the reaction NH2N* → NH2* + N* on Mo/N-terminated β-Mo2N(001) by optB88-vdW//rev-vdW-DF2 (remark: not checked against measurements) => ΔE of reaction with adsorbates at infinite separation -1.83 eV
neutral Na atom interacting with a neutral Ga atom in vacuum, lowest state identified, spin-unrestricted SCF by scalar-relativistic r2SCAN => expectation value of the S² operator with the atoms 1 Å apart 2.02, expectation value of the S² operator with the atoms 1.1 Å apart 2.02, expectation value of the S² operator with the atoms 1.2 Å apart 2.02, expectation value of the S² operator with the atoms 1.3 Å apart 2.02, expectation value of the S² operator with the atoms 1.4 Å apart 2.01, expectation value of the S² operator with the atoms 1.5 Å apart 2.01